{"compound": "bixbyite indium(III) oxide", "system": "Ge–N complex (Ge_In–N_O), charge +3, spin 1/2, on the In site with 6 O at a mean 2.19 Å, about C1 symmetry, nucleus: In with 6 O at 2.11 to 2.30 Å, 3.21 Å from the atom with the most spin", "method": "PBEsol on HSE06 geometries", "quadrupole coupling eQVzz/h of ¹¹⁵In [MHz]": 171, "net spin on the atom (in its Voronoi cell) [electrons]": 0.011}
{"compound": "InGaZnO4 (IGZO)", "space_group": "P2/m, No. 10", "system": "Si–O complex (Si_Ga–O_i), Ga and Zn ordered in rows, charge 0, spin 1/2, about C1 symmetry, nucleus: In with 6 O at 2.14 to 2.26 Å, 3.59 Å from the atom with the most spin", "method": "DD-PBE0 on HSE06 geometries", "remark": "this charge is never the stable one; the sign means little, as η is near 1", "quadrupole coupling eQVzz/h of ¹¹⁵In [MHz]": -174}